Simulation summary

Within PBEsol, Hg2MgSTe2 in #8 is found to have a volume of 30.5 Å³/atom.
Within PBEsol+D3(BJ), ordered Cs2As0.5P2.5 in #8 is found to have a volume of 33.0 Å³/atom.
Rh2UB2C in #69 was studied in PET-OMat-S (machine-learned potential), where its volume equals 12.3 Å³/atom.
Within PBEsol, Sn2Al2AgLiSe8 in #44 is found to have a volume of 23.3 Å³/atom.